rhombohedral LaAlO3 in R-3c, N on O's site next to a vacancy of Al, charge +1, C1 symmetry, local vibrational mode: the highest of 2, mainly a stretch of O-N by r2SCAN => fraction of the mode's kinetic energy localized on the defect's N atom 0.56, normalized kinetic energy distribution (KED) weight in the mode for a neighboring O atom 1.34 Å away from the defect's N 0.34, normalized kinetic energy distribution (KED) weight in the mode for a neighboring O atom 1.38 Å away from the defect's N 0.10, tilt of the defect N atom's oscillation direction away from the c-axis 32 degrees
CH3CHCH(ads) → CH3CCH(ads) + H(ads) on Al/Cu-terminated θ-CuAl2(101) by harmonic transition-state theory on r²SCAN+rVV10//rev-vdW-DF2 (remark: the same calculation in rev-vdW-DF2 missed its lab check on barriers) => decadic logarithm of the forward rate coefficient in s⁻¹ at 200 °C 1.2, decadic logarithm of the forward rate coefficient in s⁻¹ at 300 °C 3.2, decadic logarithm of the forward rate coefficient in s⁻¹ at 400 °C 4.6, log10 of the reverse reaction rate per site in s⁻¹ at unit coverages and 300 °C 3.8
zinc blende Si0.5Ge0.5, Ag_Si, an ordered alloy, charge -2, spin 1/2, about C1 symmetry, nucleus: Si with 4 Ge at 2.40 to 2.41 Å, 6.01 Å from the atom with the most spin by DD-PBE0 on HSE06 geometries (remark: the isotropic part lacks core polarization) => Fermi-contact hyperfine coupling a for silicon-29 -22.4 MHz, axial component b of the ²⁹Si hyperfine tensor (A∥ = a + 2b) -3.93 MHz
amorphous InGaO_x (In/Ga = 1/5), O atom (bonded to 1 In and 3 Ga; 3.78 Å from the defect) at interstitial H (charge +1; as a hydroxyl; nearest metals Ga at 2.3 Å, In at 2.4 Å, Ga at 2.5 Å, In at 2.7 Å and Ga at 2.8 Å) by r2SCAN (remark: such values missed their lab check; a learned potential made the glass; the sign means little, as η is near 1) => ¹⁷O quadrupolar coupling constant C_Q 2.48 MHz, EFG asymmetry parameter η 0.91
polar orthorhombic (Pca21) HfO2 with N on 3.12% of the anion sites and compensating vacancies on 1.56% of the O sites, (111) film at -2% biaxial strain, Hf32O61N2 cell, lowest unconstrained path found for polarization reversal in 32 formula units by r²SCAN+rVV10 => cell volume per cation at the saddle point 32.66 Å³, computed band gap (at the transition state) 3.7 eV
reaction RuO(EtCp)* → RuO* + (EtCp)* on Ru(10-11) by r²SCAN+rVV10//rev-vdW-DF2 (remark: this method puts whole depositions too far uphill) => reaction energy for separately adsorbed reactants and products -0.45 eV
fluorine-passivated α-Al2O3(0001) with 15.3 fluorine atoms per nm², reaction Al* + 3 F* + 3 NH3(g) → Al vacancy + Al(NH2)3(g) + 3 HF(g) at a top Al atom (originally bonded to 3 O and 3 F), surface area of 1.37 nm² per cell by HSE06-D3(BJ)//r²SCAN+rVV10 (remark: r2SCAN+rVV10 missed its lab check on which materials etch) => net reaction energy per atom removed 7.46 eV
amorphous InZnO_x (In/Zn = 1/1), O atom (neighbours Zn at 1.97 Å (which has 4 O), In at 2.07 Å (6 O), Zn at 2.08 Å (4 O), In at 2.31 Å (6 O)), quenched structure 5, no defects, broadening of 1 eV, energy axis shifted so the ZnO peak matches experiment by r²SCAN with a full core hole (remark: not checked against measurements; a learned potential made the glass) => σ_peak (O K-edge absorption, 1st of 2 peaks) 0.97 Mb, σ_peak (O K-edge, 2nd of 2 peaks) 0.91 Mb
H transfer to the surface (Si2H6* → SiH3SiH2* + H*) on the Si-terminated TaSi2(10-12) slab with a preadsorbed Br layer of 7.9 atoms nm⁻², in-plane cell area 1.53 nm² by harmonic transition-state theory on RPBE//rev-vdW-DF2 (remark: the layer has a lower arrangement that the search missed; the saddle has no imaginary mode on a rigid slab; the surface itself rearranges; the layer rearranges into a higher form than its reference, and a lower one may exist; may include a further rebuilding of the surface; DFT didn't follow the whole path) => common logarithm of the reaction probability per surface collision from the gas phase at 300 °C, layer blocking not included -23.6
bare Co(0001), C atom (bonded to 3 H and Al) of intact adsorbed AlMe2Cl, coverage 1.19 per nm² by PBEsol ΔSCF on r²SCAN+rVV10 geometries (remark: not checked against measurements; partly dissociated, with a bond stretched by over 18%; at best metastable, as a reacted form is lower; the hole is probably overscreened in this small cell) => vacuum-referenced C 1s BE shift (adsorbate-free substrate's work function added) from the vapor-phase Me2AlCl value for C with bonds to 3 H and Al -1.30 eV
an antiparallel bilayer of MgCl2 in AbC CbA stacking, sites lettered from the bottom, anions in capitals by rev-vdW-DF2 (remark: not checked against measurements) => energy measured from that of the AbC AcB stacking sequence 44.67 meV per unit cell, van der Waals gap (distance between facing atomic planes) 3.618 Å
Nb in place of one Al atom 4.7 Å below the Al(111) surface by rev-vdW-DF2 (remark: this method missed its lab check on pure metals) => substitution energy of Nb for Al relative to bulk Nb and bulk Al -1.14 eV
amorphous In-Zn oxide (In:Zn = 2:1), O atom (bonded to 3 In and 1 Zn; to 1 In and 2 Zn without the defect; 2.68 Å from the defect) at an O vacancy with one H 3.7 Å away (charge -1; as H on metal; the missing O was bonded to 1 In and 2 Zn; the metals nearest to the vacant site are Zn at 1.7 Å, In at 1.8 Å, Zn at 1.8 Å, Zn at 3.0 Å and In at 3.4 Å) by r2SCAN (remark: such values missed their lab check; a learned potential made the glass; it may ionize in a larger cell; metals trap two of the electrons, and in HSE06 such forms are almost never as stable as charge +1; the sign means little, as η is near 1) => ¹⁷O quadrupolar coupling constant C_Q 1.98 MHz, EFG asymmetry parameter η 0.93
Sb2Te3, tellurium recoil atom, tetradymite structure, site with 3 Sb neighbours, 140 atoms, T = 0 K, r2SCAN+rVV10 lattice, knock-on along [-0.48 1 -0.52 -0.01] at 46° to the closest bond direction, path passing 0.2 Å from the Te atom 4.3 Å ahead, one run, E_PKA = 14.3 eV by r²SCAN molecular dynamics => primary knock-on atom (PKA) kinetic energy Ek at a simulation time of 7.62 fs 14.06 eV, primary knock-on atom (PKA) kinetic energy Ek at a simulation time of 12.51 fs 13.65 eV, primary knock-on atom (PKA) kinetic energy Ek at a simulation time of 17.49 fs 13.02 eV, primary knock-on atom (PKA) kinetic energy Ek at a simulation time of 25.22 fs 11.73 eV, primary knock-on atom (PKA) kinetic energy Ek at a simulation time of 36.23 fs 10.07 eV, primary knock-on atom (PKA) kinetic energy Ek at a simulation time of 54.71 fs 6.22 eV
amorphous In-Ga-Zn oxide (In:Ga:Zn = 1:4:1), Zn atom (bonded to 4 O; 3.83 Å from the defect) at an O vacancy (charge 0; the missing O was bonded to 3 Ga and 1 Zn; nearest metals Ga at 1.4 Å, Ga at 1.8 Å, Ga at 2.4 Å, Zn at 2.5 Å and Ga at 3.7 Å) by LAK on r²SCAN geometries (remark: such values missed their lab check; a learned potential made the glass) => ⁶⁷Zn NMR quadrupolar coupling parameter C_Q -29.6 MHz
amorphous InGaZnO_x (In/Ga/Zn molar ratio 1/2/1), Ga atom (bonded to 5 O; to 4 O without the defect; 3.11 Å from the defect) at interstitial H (charge -1; as a hydroxyl; nearest metals Ga at 2.3 Å, Ga at 2.3 Å, Zn at 2.8 Å, Zn at 3.0 Å and In at 3.0 Å) by LAK on r²SCAN geometries (remark: such values missed their lab check; a learned potential made the glass; metals trap two of the electrons, and in HSE06 such forms are almost never as stable as charge +1; includes a lasting rearrangement of the glass) => ⁷¹Ga quadrupolar coupling constant C_Q -20.0 MHz
amorphous InGaZnO_x (In/Ga/Zn molar ratio 4/1/1), O atom (bonded to 2 In, 1 Ga and 1 Zn; 3.07 Å from the defect) at an O vacancy holding two H (charge +2; as one H on metal and a hydroxyl; the missing O was bonded to 3 In; nearest metals In at 2.1 Å, In at 2.1 Å, In at 2.2 Å, In at 3.0 Å and In at 3.5 Å) by HSE06 on r²SCAN geometries (remark: such values missed their lab check; a learned potential made the glass; the structure isn't a minimum in HSE06; the sign means little, as η is near 1) => ¹⁷O quadrupolar coupling constant C_Q 2.89 MHz
pristine molybdenum (110) substrate, surface Mo atom (bonded to 10 Mo, and to Cl and Al of the adsorbate; 0.1 Å above the adsorbate-free surface's top heavy atom; one of 2 alike) beside reacted AlMeCl2 (split into CH3Al (on Mo) and 2 × Cl (on Mo)), 0.89 nm⁻² coverage by r²SCAN+rVV10 (remark: other products may be lower) => lower end of the Mo–Mo bond-length range 2.67 Å, longest Mo–Mo bond length 3.23 Å, surface–adsorbate Mo–Cl bond length 2.57 Å, surface–adsorbate Mo–Al bond length 2.67 Å
rutile SnO2, N_O, electrically neutral, paramagnetic with 1 unpaired e⁻ by PBEsol (partly with r²SCAN force constants) + T-matrix (remark: not checked against measurements; leaves out scattering by the defect's spin or reorientation) => lowest frequency of resonant phonon scattering, identified from phase shifts, sharp or broad 6.9 THz
amorphous InGaZnO_x (In/Ga/Zn molar ratio 1/3/6), O atom (bonded to 2 Ga and 1 Zn at 1.83 to 1.95 Å), quenched sample no. 5, free of defects by r²SCAN with semicore states (remark: such values missed their lab check; a learned potential made the glass) => ¹⁷O quadrupolar coupling constant C_Q 5.12 MHz
wurtzite ZnO, Sr_Zn, neutral charge state by PBEsol => on-site force constant of Sr along the softest direction 10.5 eV/Å², middle eigenvalue of the on-site force-constant matrix of Sr 12.2 eV/Å², on-site IFC of Sr (stiffest axis) 12.2 eV/Å²
reaction SiH3CH3* → CH3* + SiH3* on Ni-terminated δ-Ni2Si(100) (axes b < a < c) precovered with 2.9 PF3 per nm², in-plane cell area 1.05 nm² by r²SCAN+rVV10//rev-vdW-DF2 (remark: the same calculation in rev-vdW-DF2 missed its lab check on clean surfaces' barriers; the barrier may be too high, as the path starts above the reactants' lowest state; the layer rearranges into a higher form than its reference, and a lower one may exist) => apparent activation energy relative to the gas-phase reactant -0.52 eV
pristine platinum (111) substrate, Mo atom (bonded to 2 O and 2 Cl, and to 2 Pt of the surface) of intact adsorbed MoO2Cl2, 0.94 nm⁻² coverage by r²SCAN ΔSCF on r²SCAN+rVV10 geometries (remark: its lab check passed, but had no case like this; partly dissociated, with a bond stretched by over 18%; its calibration, in a metal, may not carry over; less sure for a transition metal in a compound) => Mo 3d5/2 binding energy (referenced to the Fermi level, calibrated to one measured line) 229.83 eV
OH-terminated amorphous HfO2 (6.7 OH nm⁻²), O atom (in a molecule with no bond to the surface; bonded to H and S; donating an H bond to O) of intact adsorbed MeSO3H, 0.84 nm⁻² coverage by r²SCAN on r²SCAN+rVV10 geometries (remark: one small patch, and a learned potential made the glass; at best metastable, as a reacted form is lower) => Bader effective charge of oxygen in the ground state -1.36 e, Bader atomic charge q(O) in the core-hole final state, hole charge counted -0.79 e, Bader electrons gained by the adsorbate upon core-hole creation (overestimates the charge transfer) 0.14
a-Si2N2O with 1.7 NH2/nm², 3.4 OH/nm² and 3.4 NH/nm², C atom (bonded to O and 2 C, and to N of the surface) of intact adsorbed acetone, 0.85 nm⁻² coverage by r²SCAN ΔSCF on r²SCAN+rVV10 geometries (remark: not checked against measurements; one small patch, and a learned potential made the glass; the surface is metastable, as it has a lower form) => core-level C 1s binding-energy shift (relative to C bonded to O and 2 C in gaseous acetone) -0.98 eV, initial-state part of the C 1s shift (relative to C bonded to O and 2 C in gaseous acetone) 0.67 eV, final-state (screening) part of the C 1s shift (relative to C bonded to O and 2 C in gaseous acetone) -1.65 eV
amorphous GaZnO_x (Ga/Zn = 1/2), Zn atom (with a share of the trapped electrons; neighbours O at 1.93, 1.98 and 2.08 Å; nearest metal Zn at 2.43 Å; 1.8 Å from the defect) at an O vacancy (charge 0; the missing O was bonded to 1 Ga and 3 Zn; nearest metals Zn at 1.4 Å, Zn at 1.8 Å, Zn at 1.8 Å, Ga at 3.2 Å and Zn at 3.2 Å) by r2SCAN (remark: such values missed their lab check; a learned potential made the glass; includes a lasting rearrangement of the glass) => ⁶⁷Zn NMR quadrupolar coupling parameter C_Q 22.1 MHz, EFG asymmetry parameter η 0.74
clean β-Ga2O3 (010) surface, ordered monolayer of the amine C10H6F17N (R-NH2 → RNH2*, R = 1H,1H,2H,2H-perfluorodecyl) by rev-vdW-DF2 (remark: not checked against measurements; the uncoated surface has a lower, rebuilt form; a small difference, which magnifies errors) => ΔE_rxn per additional molecule for a coverage change from 1.46 to 2.91 nm⁻² (exothermic if negative) -2.1 eV
polar dissociation of an isolated NbF5(NH3) molecule to NbF4(NH3)⁺ and F⁻ by electron impact by CCSD(T)//ωB97X-D3(BJ) (remark: not checked against measurements) => minimum energy thermochemically required for the reaction at 0 K 9.32 eV
gas-phase metathesis of YCl3 with SiH3N(CH3)2 to form Y(N(CH3)2)Cl2 and SiH3Cl by r²SCAN-D4//ωB97X-D3(BJ) (remark: not checked against measurements) => enthalpy of reaction at 298 K 63.3 kJ mol⁻¹
Nb_W+C_S complex, two substituents on neighbouring sites, in isolated free-standing monolayer 2H-WS2 by HSE06 (remark: such sites, shapes and spins missed their lab check) => net spin magnetic moment (q = +1) 0.0 μ_B, minimum Nb–C distance for defect charge +1 2.19 Å, net atomic charge of Nb from Bader analysis, charge state +1 1.76 e, minimum C–W distance for defect charge +1 1.96 Å, net atomic charge of C from Bader analysis, charge state +1 -1.01 e, net spin magnetic moment (q = 0) 1 μ_B
NiCl2* → NiCl* + Cl* on Si-precovered Ni/Si-terminated NiSi(111) (2.6 Si/nm²), in-plane cell area 1.16 nm² by optB88-vdW//rev-vdW-DF2 (remark: the same calculation in rev-vdW-DF2 missed its lab check on clean surfaces' barriers; it may split as it lands) => activation barrier relative to the adsorbed reactant 0.23 eV
amorphous InGaZnO_x (In/Ga/Zn molar ratio 3/2/1), In atom (bonded to 6 O; 3.80 Å from the defect) at an O vacancy holding one H (charge +1; as H on metal; the missing O was bonded to 1 In, 1 Ga and 1 Zn; nearest metals Ga at 1.7 Å, In at 2.0 Å, Zn at 3.2 Å, Ga at 3.2 Å and In at 3.7 Å) by LAK on r²SCAN geometries (remark: such values missed their lab check, which had only other elements; a learned potential made the glass; includes a lasting rearrangement of the glass) => indium-115 quadrupolar coupling C_Q 111 MHz